DFT results

Compound  Symmetry  Theory  Remark  Result
triclinic Mo3 Te5  P-1  r2SCAN+rVV10  the magnetic order is undecided  largest atomic magnetic moment 0.09 Bohr magnetons; saturation magnetization 0.00 T; absolute spin polarisation at the Fermi level 21 %; energy by which FM order is favored over the best competing order 1 meV per magnetic atom
tetragonal Ba2 Mo1 O6 Tc1  P4/mmm  r2SCAN  -  largest atomic magnetic moment 1.44 Bohr magnetons; saturation magnetization 0.09 T; absolute spin polarisation at the Fermi level 100 %
rhombohedral Co1 Li4 Mo8 O48 Re4 Zn7  R3m  r2SCAN+U  the magnetic order is undecided  largest atomic magnetic moment 2.48 Bohr magnetons; saturation magnetization 0.01 T; energy by which FM order is favored over the best competing order 0.0 meV per magnetic atom
monoclinic Fe2 Pd1 S4  Cm  r2SCAN+rVV10  -  largest atomic magnetic moment 3.36 Bohr magnetons; saturation magnetization 0.07 T; absolute spin polarisation at the Fermi level 11 %
tetragonal Cr2 Zn1  I4/mmm  r2SCAN  -  largest atomic magnetic moment 2.75 Bohr magnetons; saturation magnetization 0.00 T; energy by which FM order is favored over the best competing order -459.6 meV per magnetic atom
cubic Co7 Ge1  Im-3m  r2SCAN  -  largest atomic magnetic moment 2.10 Bohr magnetons; saturation magnetization 1.67 T; absolute spin polarisation at the Fermi level 58 %; energy by which FM order is favored over the best competing order 122.8 meV per magnetic atom
LiCo3C  Pm-3m  r2SCAN  -  largest atomic magnetic moment 1.55 Bohr magnetons; saturation magnetization 1.00 T; absolute spin polarisation at the Fermi level 32 %; energy by which FM order is favored over the best competing order 7 meV per magnetic atom
Fe3CoB3  Pnma  r2SCAN  -  largest atomic magnetic moment 2.53 Bohr magnetons; saturation magnetization 1.50 T; absolute spin polarisation at the Fermi level 36 %; energy by which FM order is favored over the best competing order 23 meV per magnetic atom